DFT results

Compound & Space group & System & Functional & Remark & Result \\
\hline
Ca2ZnO3 & Cmc21 & - & PET-OMat-S (machine-learned potential) & without LO-TO splitting & top optical phonon 512 cm⁻¹ \\
GaNaRb2I4 & P2/m, no. 10 & - & B3LYP & - & calculated band gap 4.3 eV \\
AlNaAsH & P6_3mc, no. 186 & +2% uniaxial strain along [11-20], other dimensions held & MS-B86bl & - & calculated band gap 2.2 eV \\
rhombohedral FeBiO3 & R3c, no. 161 & +1% biaxial strain in the (10-10) plane & DFT (LDA) & - & calculated smallest direct gap 1.031 eV \\